In₄AsN₃ (space group Pm3̄m) | hybrid DFT (HSE06) | density of states within about 0.4 eV of the Fermi energy 0.187 states/eV per atom | Γ-point frequency of the computational cell's topmost phonon branch 340.8 cm^-1
ordered Ta₀.₇₅Nb₀.₂₅Pd₂ (space group C2/m) | AM05 | density of states within about 0.4 eV of the Fermi energy 0.601 states/eV per atom
TaFeCoSi (space group F4̄3m) | PET-OMat-S (machine-learned potential) | atomic volume 12.6 Å3/atom
Cs2Y2MgCdSe6 (space group Amm2) | r2SCAN+SOC (remark: doubtful: it includes the strain energy of another functional's geometry) | ΔE_f -1.73 eV/atom